Computed values

[DFT-PBE] Si2TiZr [Pmn21], +2.4% biaxial strain in the (001) plane: largest Si–ligand distance in the first coordination shell = 2.966 Å, lattice strain perpendicular to the (001) planes = -1.210 %